monoclinic ZrO2 (P21/c), interstitial H, in the growth that favours it most / r²SCAN with HSE06 band edges / formation energy with Fermi level at valence band top (charge +1) -1.91 eV / formation energy with Fermi level at valence band top (charge -1) 5.90 eV